Simulation summary

1. Lu4ReTe2 (I4/mcm): PBEsol spin polarization of the current (negative for minority spin) 0.0 %, maximum-to-median ratio of the three principal plasma frequencies 3.9
2. SrLaOs2N4 (No. 123): PBEsol bulk resistivity at room temperature 9 uOhm cm
3. Lu4CuTe8 (No. 6): r²SCAN+rVV10 density 8.14 g/cm³, decomposition energy (negative if stable) 65 meV per atom, E_coh 4.41 eV/atom, density of states at the Fermi level 0.08 per eV per atom
4. RaAc3Bi4 (Pm-3m): r²SCAN+rVV10 density 8.59 g/cm³, decomposition energy (negative if stable) 103 meV per atom, E_coh 4.03 eV/atom, density of states at the Fermi level 0.55 per eV per atom
5. KLaSe2 (No. 194): r²SCAN+rVV10 calculated electronic band gap 2.5 eV
6. rhombohedral GeSe (No. 160): r2SCAN average electron effective mass 0.24 m_0
7. KNa2 (P63/mmc): PBEsol with the coupling to phonons electronic specific heat coefficient γ 4.65 mJ/(mol K²)
8. VO2F (No. 9): r²SCAN+rVV10 wavenumber of the softest optical phonon 101 1/cm, highest optical phonon frequency for q → 0 including the nonanalytic term 1049 1/cm
9. α-LiGaO2 (R-3m): HSE06 formation energy -2.1 eV/atom
10. Ni2ZrAl (No. 194), non-spin-polarized: r2SCAN calculated electronic band gap 0.0 eV; vs experiment: Ni2ZrAl (Heusler, Fm-3m): band gap 0 eV (a metal, no gap)
11. Zr11OsSb4 (No. 97): a learned potential, at 300 K with vibrations, on a structure that the potential relaxed and DFT didn't V(300 K) from an ML potential including phonons 21.75 A^3/atom
12. Zn2P2Se6 (No. 2): vdW-DF3-opt2 total magnetic moment per atom 0.0 μ_B/atom